Formula  Space group  System  Method  Remark  Result  expt.
GeSi₇C₇Sn  P3m1, no. 156  -  GFN1-xTB (tight binding)  -  elastic stiffness constant C44 65.97 GPa; Hill-averaged Poisson ratio 0.271; Vickers hardness H_V from an empirical formula 14.11 GPa; polycrystalline P-wave velocity 8.746 km/s; polycrystalline shear wave velocity 4.904 km/s; Debye characteristic temperature from elastic data 698.1 K  -
face-centered cubic Er  -  -  PET-OMat-S (machine-learned potential)  not the ground state  polycrystalline shear modulus in the Voigt-Reuss-Hill approximation 18.54 GPa; aggregate Young's modulus Y (VRH) 47.91 GPa; elastic stiffness constant C11 51.63 GPa; elastic stiffness constant C12 31.79 GPa; elastic stiffness constant C44 28.14 GPa  Er (P63/mmc): Young's modulus = 73.3 GPa (low reliability); Er (hcp, P63/mmc): shear modulus = 28.3 GPa (300 K)
ordered In₀.₂₅Al₀.₇₅P  Pm, no. 6  -  GLLB-SC  -  direction-averaged hole mass m_h (harmonic mean) 0.433 mₑ  -
KNbO₂S  P4mm, no. 99  +4.5% biaxial strain in the (001) plane  DFT-PBE  -  unit cell dimension a 4.022 angstrom; lattice parameter c 5.990 angstrom; crystal density 3.360 g/cm3; avg. NN distance r_NN 2.242 angstrom; minimum first-shell distance around K 2.831 angstrom; maximum distance from K to its first-shell neighbors 3.159 angstrom  -